{"formula": "Ca5O4Te", "sg": "P21/m, no. 11", "case": "(10-2) slab", "xc": "DFT (r2SCAN)", "specific surface energy [J/m²]": 0.5}
{"formula": "Na5SrGeSb5(PO4)12", "sg": "P2/m, no. 10", "xc": "DFT (r2SCAN)", "⟨γ⟩_Wulff [J/m²]": 0.82, "flatness of the equilibrium crystal shape": 1.26, "elongation of the equilibrium crystal shape": 1.25, "formation energy of a 5 nm nanoparticle [eV/atom]": -2.105}
{"formula": "Y2Ru3Ir", "sg": "R-3m, no. 166", "xc": "DFT (r2SCAN)", "E_form [eV/atom]": -0.5}
{"formula": "CaHf2ZrN4", "sg": "P21/m", "xc": "DFT (r2SCAN)", "net magnetic moment μ [μB per atom]": 0.0}
{"formula": "Ba31O30(OH)Br", "sg": "P1, no. 1", "xc": "DFT (r2SCAN)", "shear modulus of elasticity [GPa]": 30, "E [GPa]": 79}
{"formula": "K2Na2GaVN4", "sg": "P21/c, no. 14", "xc": "DFT (r2SCAN)", "crystal density [g/cm^3]": 3.25, "energy relative to competing phases [meV atom⁻¹]": 23, "cohesive energy Ec [eV/atom]": 3.58}
{"formula": "Ca8Gd15AgO32", "sg": "C2/m", "xc": "DFT (r2SCAN)", "E_form [eV/atom]": -3.3}
{"formula": "CuAg7In23BAs16Se16", "sg": "P-42m, no. 111", "xc": "a learned potential, on a structure that the potential relaxed and DFT didn't", "V_MLIP (MLIP-relaxed geometry, not DFT-relaxed) [Å^3/atom]": 26.72, "ΔEf with both energy and relaxation from an ML potential instead of DFT [eV/atom]": -0.376, "ΔE_MLIP vs. competing phases (MLIP-relaxed, not DFT-relaxed) [meV atom⁻¹]": 48}
{"formula": "Fe8AuAl", "sg": "R3m, no. 160", "xc": "DFT (r2SCAN)", "net magnetic moment μ [μB per atom]": 2.1}
{"formula": "Ta4SbS", "sg": "Pmma, no. 51", "xc": "DFT (r2SCAN)", "crystal density [g/cm^3]": 11.80, "energy relative to competing phases [meV atom⁻¹]": 51, "cohesive energy Ec [eV/atom]": 6.64, "DOS at the Fermi level [per eV per atom]": 0.41}
{"formula": "w-BN", "sg": "P63mc", "case": "(21-30) surface", "xc": "DFT (r2SCAN)", "specific surface energy [J/m²]": 2.3}
{"formula": "Ca3PbS4", "sg": "P21/m, no. 11", "xc": "hybrid DFT (HSE06)", "computed band-gap energy [eV]": 2.9}